{"compound": "beta-Ga₂O₃", "system": "substitutional Rh impurity at the Ga site (Rh(Ga)), 1 × 10²⁰ charge-neutral defects per cm³ on octahedral gallium sites, mean over crystal directions", "method": "r²SCAN + T-matrix and Boltzmann transport", "remark": "this method missed its lab check", "κph at T = 200 K [W m-1 K-1]": 30.0, "κph at T = 400 K [W m-1 K-1]": 13.1, "κph at T = 600 K [W m-1 K-1]": 8.44}
{"compound": "zincblende InP", "space_group": "F-43m, cubic", "system": "substitutional W impurity at the In site (W(In)), charge 0, 1 unpaired e⁻, defect conc. 1E20/cm³", "method": "HSE06 (partly with r²SCAN force constants) + T-matrix and Boltzmann transport", "remark": "the same calculation in r2SCAN missed its lab check; leaves out scattering by the defect's spin or reorientation; from a small supercell, whose images affect the defect strongly", "κph at T = 200 K [W m-1 K-1]": 49.0, "κph at T = 400 K [W m-1 K-1]": 27.1, "κph at T = 600 K [W m-1 K-1]": 18.6}
{"compound": "β-Si₃N₄", "space_group": "P6₃/m, hexagonal", "system": "substitutional C impurity at the N site (C(N)), N(2c, C₃ axis) site, charge +1, C displaced off the lattice site, without free-carrier scattering, 1e20 cm⁻³ defects, averaged over directions", "method": "PBEsol (partly with r²SCAN force constants) + T-matrix and Boltzmann transport", "remark": "the same calculation in r2SCAN missed its lab check on dopants that give free carriers; the defect's scattering is probably a little low; this method makes the pure crystal's conductivity far too high", "κph at T = 200 K [W m-1 K-1]": 175, "κph at T = 400 K [W m-1 K-1]": 82.5, "κph at T = 600 K [W m-1 K-1]": 54.2}
{"compound": "bixbyite In₂O₃", "system": "substitutional Ni impurity at the In site (Ni(In)), S₆-symmetric In site, charge -1, 2 unpaired electrons, free-carrier scattering excluded, 1×10²⁰ defects cm⁻³", "method": "HSE06 (partly with r²SCAN force constants) + T-matrix and Boltzmann transport", "remark": "the same calculation in r2SCAN missed its lab check on dopants that give free carriers; the defect's scattering is probably a little low; leaves out scattering by the defect's spin or reorientation", "κph at T = 200 K [W m-1 K-1]": 20.8, "κph at T = 400 K [W m-1 K-1]": 9.02, "κph at T = 600 K [W m-1 K-1]": 6.08}
{"compound": "monoclinic HfO₂", "system": "substitutional P impurity at the O site (P(O)), threefold-coordinated O site, charge state +1, P relaxed off-site into an interstitial–vacancy-like configuration, free-carrier scattering neglected, defect concentration 1×10²⁰ cm⁻³, directionally averaged", "method": "PBEsol (partly with r²SCAN force constants) + T-matrix and Boltzmann transport", "remark": "the same calculation in r2SCAN missed its lab check on dopants that give free carriers; the defect's scattering is probably a little low; the host's anharmonic force constants fit less well than usual", "κph at T = 200 K [W m-1 K-1]": 14.2, "κph at T = 400 K [W m-1 K-1]": 7.75, "κph at T = 600 K [W m-1 K-1]": 5.54}
{"compound": "4H-SiC", "system": "interstitial Ni atom (Niᵢ), 4H structure, +1 charge state, spin moment 1 μB, carrier scattering excluded, n_def = 1×10²⁰ cm⁻³, isotropic average", "method": "r²SCAN + T-matrix and Boltzmann transport", "remark": "this method missed its lab check on dopants that give free carriers; the defect's scattering is probably a little low; leaves out scattering by the defect's spin or reorientation; rough, as its electronic state depends on the k-points", "κph at T = 200 K [W m-1 K-1]": 250, "κph at T = 400 K [W m-1 K-1]": 121, "κph at T = 600 K [W m-1 K-1]": 85.5}